pristine monoclinic HfO₂(-111), Hf atom (bonded to 3 N and 5 C, and to 2 O of the surface) of intact adsorbed HfCp(NMe2)3, surface coverage 0.76 nm⁻² / r2SCAN ΔSCF on r2SCAN+rVV10 geometries (remark: not checked against measurements; less sure for a transition metal in a compound) / core-level Hf 4f7/2 binding-energy shift (relative to Hf bonded to 3 N and 5 C in gaseous HfCp(NMe2)3) 0.73 eV / initial-state part of the Hf 4f7/2 shift (relative to Hf bonded to 3 N and 5 C in gaseous HfCp(NMe2)3) 1.74 eV / final-state (screening) part of the Hf 4f7/2 shift (relative to Hf bonded to 3 N and 5 C in gaseous HfCp(NMe2)3) -1.01 eV